Crystal & Space group & Case & Theory & Remark & Result \\
\hline
HfCl4 adsorbed on bare bixbyite In2O3(111) & - & coverage 0.56 per nm², reacted: split into HfCl3 (on In and O) and Cl (on In), 1 Hf-Cl bond opened & HSE06-D3//r²SCAN+rVV10 & not checked against measurements; other products may be lower & reactive adsorption energy E_ads vs. gas-phase adsorbate (more negative = stronger binding) -3.79 eV \\
cubic silicon carbide (SiC) & F-43m, cubic & under uniaxial tension along [111], all other stress components relaxed & DFT-r2SCAN & - & lateral strain in the [1-10] direction at 15% elongation -0.5 %; lateral strain in the [1-10] direction at 17.5% elongation -0.4 % \\
gas-phase protolysis MoOCl4 + (CH3)2NNH2 → MoO(CH3N(CH3)NH)Cl3 + HCl & - & - & ωB97M-V//ωB97X-D3(BJ) & this method missed its lab check on activation energies & activation enthalpy at 298 K relative to the separated reactants on the singlet surface -56.8 kJ mol⁻¹ \\
Si dangling bond (backed by two Si and one O) with P in place of the Si near the interface of Al2O3 on Si(001) & - & 0.6 Å from the bottom Al2O3/Si(001) interface (interface 2), on the Si side & TASK & one site in one model; one charge is only metastable; the same calculation in HSE06 missed its lab check & defect level (0/-1) above E_V of silicon -0.79 eV \\
[TiF3(OH)2]⁻ dissolved in water & - & trigonal bipyramidal, spin multiplicity 1 & B3LYP-D4/C-PCM with no outer waters & - & max. harmonic vib. freq. 3789 cm-1 \\
slab model of the tetragonal HfO2 (110) surface (P42/nmc, free-standing, 6 cation layers) & - & indexed with a = 3.6 Å, b = 3.6 Å, c = 5.2 Å, clean slab biaxially strained by +3%, symmetry fixed & HSE06 on r²SCAN+rVV10 geometries & this method missed its lab check; keeps its phase only while its symmetry is held; the k-mesh can miss a band edge & mean bulk-based ionization potential (IP) of the top and bottom surfaces 8.67 eV \\
an extra K atom in hydrogenated amorphous silicon carbide (SiC:H) with 42% H & - & charge +1, mean over cells & HSE06 on r²SCAN geometries & not checked against measurements; the glass is a bond-switching model & migration barrier over 10 Å from the lowest-energy site 1.65 eV \\
gas-phase dissociative electron attachment e⁻ + AlCl3(SMe2) → AlCl2(SMe2) + Cl⁻ & - & - & ωB97M-V//ωB97X-D3(BJ) & not checked against measurements & reaction threshold energy from thermochemistry at 0 K 1.77 eV \\
gaseous CoCp(C2H4)⁻ & - & anion of: (cyclopentadienyl)(ethylene)cobalt & ωB97M-V//ωB97X-D3(BJ) & - & multiplicity of the electronic ground state 2 \\
the reaction Ti(CH3)Cl3* + H* → TiCl3* + CH4* on Si-terminated C49-TiSi2(021) (axes a < c < b) & - & - & harmonic transition-state theory on rev-vdW-DF2 & this method missed its lab check on barriers; a lower minimum lies just before the saddle; DFT didn't follow the whole path & base-10 logarithm of the per-site forward rate constant in s⁻¹ at 200 °C and unit coverages 9.1; base-10 logarithm of the per-site forward rate constant in s⁻¹ at 300 °C and unit coverages 9.5; base-10 logarithm of the per-site forward rate constant in s⁻¹ at 400 °C and unit coverages 9.7 \\
OH-terminated α-quartz SiO2(0001) (geminal silanols, 9.7 OH/nm²) & - & etch step (*O)Si(OH)3 + H3PO4(g) → *OH + Si(OH)3(OPO(OH)2)(g) (H3PO4 breaking the last Si-O back bond; once the site has reacted with 1 H2O), 1.44 nm² slab model & r²SCAN+rVV10 & - & Si-O distance at the transition state (a bond that the reaction forms) 1.70 Å; O-H distance at the transition state (a bond that the reaction forms) 1.23 Å; oxygen–hydrogen separation in the transition state for the bond that breaks 1.20 angstrom; silicon–oxygen separation in the transition state for the bond that breaks 1.92 angstrom; lower-bound value of the transition structure's imaginary frequency 493 cm-1 \\
clean Cu(111) & - & reaction AlMe2(OiPr) → C5H12AlO* + H* (by C-H scission; AlMe2(OiPr) = isopropoxodimethylaluminium), slab cell with a surface area of 0.88 nm² & rev-vdW-DF2//r²SCAN+rVV10 & not checked against measurements & energy change of reaction from isolated reactants to adsorbed products -0.57 eV \\
wurtzite aluminum nitride & - & interstitial carbon, spin-polarized, total moment 2 μB at charge state 0 and 1 μB at charge state -1, not the lowest-energy structure but a metastable one at charge state 0 & DD-r²SCAN + one-dimensional multiphonon theory with HSE06 coupling & the spin is unsure; depends on where the coupling is taken; such values missed their lab check badly, and real capture can be far faster & direct MPE electron capture cross section at 300 K (initial charge 0) 3.2e-19 cm² \\
In-Ga-Zn oxide (amorphous, 1:3:2 metal atomic ratio) & - & Ga atom (bonded to 4 O; 3.15 Å from the defect) at interstitial H (charge -1; as H on metal; nearest metals In at 1.8 Å, Zn at 2.2 Å, Zn at 2.9 Å, Zn at 2.9 Å and Ga at 3.1 Å) & DFT-r2SCAN & not checked against measurements; a learned potential made the glass; usually not the lowest form at this charge; includes a lasting rearrangement of the glass; without the cell's charged background, about 0.2 eV higher per unit of positive charge; with the core hole its sign may differ & initial-state chemical shift of the Ga 1s binding energy from its mean in the defect-free film 0.00 eV; initial-state chemical shift of the Ga 1s XPS binding energy from the same atom's defect-free value -0.30 eV \\
the first intermediate in the aqueous cleavage of the Ge-O bond of Ge(OH)2F-OGe(OH)3 (a cluster model of GeO2) by water & - & 3 further explicit waters, in pure water, associative path; at this point: adduct & ωB97M-V/SMD//B3LYP-D4 & - & Ge–O(leaving group) Wiberg bond index 0.72; IAO-derived charge of the germanium center 1.78 e; IAO charge on the leaving O -0.94 e \\
β-Si3N4(0001) with 6.0 OH and 6.0 NH per nm² & - & reaction N-H* + Hf(OiPr)4 → N-Hf(OiPr)3* + iPrOH (Hf(OiPr)4 = tetraisopropoxohafnium), 1.50 nm² cell, gas at 10 Pa & transition-state theory on HSE06-D3(BJ)//r²SCAN+rVV10 & r2SCAN+rVV10 missed its lab check on sticking probabilities; a lower path may exist; the slab has a lower form; with estimated vibrations & log10(k/s⁻¹) from the adsorbed state at 250 °C 2.0 \\